First-principles data

Crystal & Symmetry & Theory & DOS near E$_F$ (about ±0.4 eV) [states/eV per atom] \\
\hline
V$_9$Se$_8$ & P1 & PBEsol & 0.643 \\
MgCdTe2 & P-3m1 & r2SCAN+SOC & 0.115 \\